DFT results

clean β-Si$_3$N$_4$(0001) surface, Si atom (in C6H17N2Si; bonded to 2 C and 2 N, and to N of the surface) of reacted SiMe2(NMe2)2 (split into C6H17N2Si (on N and Si) and H (on N)), adsorbate coverage of 0.67 per nm² by r2SCAN ΔSCF on r2SCAN+rVV10 geometries (remark: its lab check passed, but had no case like this; the surface is metastable, as it has a lower form; other products may be lower) → Si 2p3/2 core ionization energy (relative to the vacuum level of the surface with no adsorbate, calibrated using one experimental peak) 107.59 eV, XPS chemical shift of Si 2p3/2 from the substrate component 0.78 eV, Si 2p3/2 core-level shift excluding final-state screening, relative to the same line of the substrate 0.98 eV, Si 2p3/2 final-state shift vs. the substrate line -0.20 eV
bare TiSi$_2$ (001) substrate (C54 phase), surface Si atom (bonded to 2 Si and 3 Ti, and to S of the adsorbate; 0.1 Å below the adsorbate-free surface's top heavy atom) beside adsorbed atomic S, adsorbate coverage of 0.64 per nm² by r2SCAN ΔSCF on r2SCAN+rVV10 geometries (remark: its lab check passed, but had no case like this; the thin slab distorts; the surface is metastable, as it has a lower form) → binding energy of the Si 2p3/2 photoemission line (zero at the Fermi level, calibrated using one measured line) 99.63 eV, XPS chemical shift of Si 2p3/2 from the substrate component 0.66 eV, Si 2p3/2 core-level shift excluding final-state screening, relative to the same line of the substrate 0.68 eV, Si 2p3/2 final-state shift vs. the substrate line -0.02 eV